{"formula": "Ta₄O", "sg": "I4/mmm, tetragonal", "xc": "the learned potential PET-MAD, at its own relaxed structure and not DFT's", "volume in a learned potential, at its own relaxed structure [Å³ per atom]": 15.34, "formation energy in a learned potential, at its own relaxed structures [eV per atom]": -0.789, "energy above rivals in a learned potential, at its own relaxed structures [meV per atom]": 80}